{"compound": "monoclinic hafnium dioxide", "space_group": "P2_1/c", "system": "manganese-on-hafnium substitution, q = -2, S = 5/2, without phonon–carrier scattering, orientational average", "method": "r²SCAN + T-matrix and Boltzmann transport", "remark": "this method missed its lab check on dopants that give free carriers; the defect's scattering is probably a little low; leaves out scattering by the defect's spin or reorientation; the host's anharmonic force constants fit less well than usual", "lattice thermal conductivity (LTC) with 1 × 10^17 defects/cm^3 at T = 300 K [W/m·K]": 13.0, "kL (300 K, defect conc. 1e18 cm⁻³) [W/m·K]": 13.0, "phonon contribution to the thermal conductivity at 300 K with 1 × 10¹⁹ defects per cm³ [W/m·K]": 12.8, "kph (300 K, defect conc. 1e20 cm⁻³) [W/m·K]": 11.4, "κ_lat(300 K) at a defect concentration of 1×10²¹ cm⁻³ [W/m·K]": 6.73}
{"compound": "ZnInGaO4 (IGZO)", "space_group": "R3m", "system": "antimony-on-zinc substitution, ordered model, q = +2, 1 unpaired electron(s), no phonon–free-carrier scattering, 1×10²⁰ cm⁻³ defects, direction-averaged", "method": "PBEsol (partly with r²SCAN force constants) + T-matrix and Boltzmann transport", "remark": "the same calculation in r2SCAN missed its lab check on dopants that give free carriers; the defect's scattering is probably a little low; leaves out scattering by the defect's spin or reorientation; the real, disordered material conducts heat much less well", "lattice thermal conductivity at 300 K with defect scattering from force-constant changes only [W/m·K]": 16.5}
{"compound": "4H-carborundum", "system": "iridium-on-carbon substitution, 4H, C(k) site, q = -1, off-center Ir, no phonon-carrier scattering, n_def = 1×10²⁰ cm⁻³, orientational average", "method": "HSE06 (partly with r²SCAN force constants) + T-matrix and Boltzmann transport", "remark": "the same calculation in r2SCAN missed its lab check on dopants that give free carriers; from a small supercell, whose images affect the defect strongly", "lattice thermal conductivity at 300 K with defect scattering from the mass difference only [W/m·K]": 136}
{"compound": "ZnO (zinc(II) oxide)", "system": "potassium-on-zinc substitution, q = -1, defect density 1×10²⁰ cm⁻³, without phonon-carrier scattering, orientational average", "method": "HSE06 (partly with r²SCAN force constants) + T-matrix and Boltzmann transport", "remark": "the same calculation in r2SCAN missed its lab check on dopants that give free carriers", "lattice thermal conductivity at 300 K with defect scattering from the mass difference only [W/m·K]": 51.8}
{"compound": "ZnSe (zinc(II) selenide)", "system": "carbon-on-zinc substitution, electrically neutral, 1x10^20 defects/cc", "method": "HSE06 (partly with r²SCAN force constants) + T-matrix and Boltzmann transport", "remark": "the same calculation in r2SCAN missed its lab check; from a small supercell, whose images affect the defect strongly", "lattice thermal conductivity at 300 K with a boundary scattering length of 20 nm [W/m·K]": 3.08, "lattice thermal conductivity at 300 K with a boundary scattering length of 100 nm [W/m·K]": 4.88, "lattice thermal conductivity at 300 K with a boundary scattering length of 1000 nm [W/m·K]": 6.66}
{"compound": "alpha-Ga2O3", "space_group": "R-3c", "system": "interstitial Ni, charge +2, 2 unpaired electrons, no free-carrier scattering, 1e20 defects/cm³, averaged over directions", "method": "HSE06 (partly with r²SCAN force constants) + T-matrix and Boltzmann transport", "remark": "the same calculation in r2SCAN missed its lab check on dopants that give free carriers; the defect's scattering is probably a little low; leaves out scattering by the defect's spin or reorientation", "κ_lat at 300 K with defect-induced IFC changes alone (defect mass set to zero) [W/m·K]": 12.1}
{"compound": "AlSb (aluminium antimonide)", "system": "chlorine-on-antimony substitution, uncharged, Cl shifted off its lattice site, akin to an interstitial next to a vacancy, 1E20 defects per cm³", "method": "r²SCAN + T-matrix and Boltzmann transport", "remark": "this method missed its lab check", "lattice thermal conductivity at 300 K with a boundary scattering length of 20 nm [W/m·K]": 3.65, "lattice thermal conductivity at 300 K with a boundary scattering length of 100 nm [W/m·K]": 6.36, "lattice thermal conductivity at 300 K with a boundary scattering length of 1000 nm [W/m·K]": 10.2}
{"compound": "AlN (aluminium nitride)", "system": "tantalum-on-aluminum substitution, charge state +1, 1 unpaired electron, free-carrier scattering neglected, defect concentration 1×10²⁰ cm⁻³, directionally averaged", "method": "HSE06 (partly with r²SCAN force constants) + T-matrix and Boltzmann transport", "remark": "the same calculation in r2SCAN missed its lab check on dopants that give free carriers; leaves out scattering by the defect's spin or reorientation; from a small supercell, whose images affect the defect strongly; the force constants are rough", "lattice thermal conductivity at 300 K with defect scattering from the mass difference only [W/m·K]": 122}
{"compound": "Ge (germanium)", "system": "interstitial chromium, defect charge +1, spin moment 5 μB, concentration 1·10²⁰ cm⁻³, neglecting scattering by free electrons and holes", "method": "HSE06 (partly with r²SCAN force constants) + T-matrix and Boltzmann transport", "remark": "the same calculation in r2SCAN missed its lab check on dopants that give free carriers; leaves out scattering by the defect's spin or reorientation", "κ_lat at 300 K with defect-induced IFC changes alone (defect mass set to zero) [W/m·K]": 53.6}
{"compound": "beta-trisilicon tetranitride", "system": "interstitial gold, q = +1, defect density 1×10²⁰ cm⁻³, without phonon-carrier scattering, orientational average", "method": "HSE06 (partly with r²SCAN force constants) + T-matrix and Boltzmann transport", "remark": "the same calculation in r2SCAN missed its lab check on dopants that give free carriers; the defect's scattering is probably a little low; this method makes the pure crystal's conductivity far too high", "κ_lat at 300 K with defect-induced IFC changes alone (defect mass set to zero) [W/m·K]": 164}
{"compound": "diamond cubic Si", "space_group": "Fd-3m", "system": "I on Si's site, charge +2, 1 unpaired electron, no free-carrier scattering, 1e20 defects/cm³", "method": "r²SCAN + T-matrix and Boltzmann transport", "remark": "this method missed its lab check on dopants that give free carriers; leaves out scattering by the defect's spin or reorientation", "lattice thermal conductivity at 300 K with defect scattering from the mass difference only [W/m·K]": 73.5, "lattice thermal conductivity at 300 K with defect scattering from force-constant changes only [W/m·K]": 71.3}
{"compound": "α-aluminium oxide", "space_group": "R-3c", "system": "interstitial phosphorus, q = -1, defect density 1×10²⁰ cm⁻³, without phonon-carrier scattering, orientational average", "method": "r²SCAN + T-matrix and Boltzmann transport", "remark": "this method missed its lab check on dopants that give free carriers; the defect's scattering is probably a little low", "κ_lat at 300 K with defect-induced IFC changes alone (defect mass set to zero) [W/m·K]": 25.1}
{"compound": "InAs (indium(III) arsenide)", "system": "interstitial aluminum, [defect] = 1×10²⁰ cm⁻³, q = +3, ignoring scattering from mobile carriers", "method": "HSE06 (partly with r²SCAN force constants) + T-matrix and Boltzmann transport", "remark": "the same calculation in r2SCAN missed its lab check on dopants that give free carriers; the defect's scattering is probably a little low", "κ_lat at 300 K with defect-induced IFC changes alone (defect mass set to zero) [W/m·K]": 15.1}
{"compound": "zincblende Ge0.5Si0.5", "space_group": "F-43m", "system": "iridium-on-silicon substitution, ordered approximant, net defect charge +1 e, e-ph scattering omitted", "method": "PBEsol (partly with r²SCAN force constants) + T-matrix and Boltzmann transport", "remark": "the same calculation in r2SCAN missed its lab check on dopants that give free carriers; from a small supercell, whose images affect the defect strongly; the real, disordered material conducts heat much less well", "lattice thermal conductivity (LTC) with 1 × 10^17 defects/cm^3 at T = 300 K [W/m·K]": 107, "kL (300 K, defect conc. 1e18 cm⁻³) [W/m·K]": 96.3, "phonon contribution to the thermal conductivity at 300 K with 1 × 10¹⁹ defects per cm³ [W/m·K]": 71.6, "kph (300 K, defect conc. 1e20 cm⁻³) [W/m·K]": 35.7, "κ_lat(300 K) at a defect concentration of 1×10²¹ cm⁻³ [W/m·K]": 12.0}
{"compound": "wurtzite beryllia", "space_group": "P6_3mc", "system": "antimony-on-beryllium substitution, charge state +3, free-carrier scattering neglected, directionally averaged", "method": "r²SCAN + T-matrix and Boltzmann transport", "remark": "this method missed its lab check on dopants that give free carriers; the defect's scattering is probably a little low; its structure depends on the supercell's size", "lattice thermal conductivity (LTC) with 1 × 10^17 defects/cm^3 at T = 300 K [W/m·K]": 352, "kL (300 K, defect conc. 1e18 cm⁻³) [W/m·K]": 340, "phonon contribution to the thermal conductivity at 300 K with 1 × 10¹⁹ defects per cm³ [W/m·K]": 267, "kph (300 K, defect conc. 1e20 cm⁻³) [W/m·K]": 105, "κ_lat(300 K) at a defect concentration of 1×10²¹ cm⁻³ [W/m·K]": 23.5}
{"compound": "GaN (gallium(III) nitride)", "system": "gold-on-gallium substitution, q = -2, defect density 1×10²⁰ cm⁻³, without phonon-carrier scattering, orientational average", "method": "PBEsol (partly with r²SCAN force constants) + T-matrix and Boltzmann transport", "remark": "the same calculation in r2SCAN missed its lab check on dopants that give free carriers; the defect's scattering is probably a little low; from a small supercell, whose images affect the defect strongly; rough, as an atom is too loosely held to be harmonic", "lattice thermal conductivity at 300 K with defect scattering from force-constant changes only [W/m·K]": 87.1}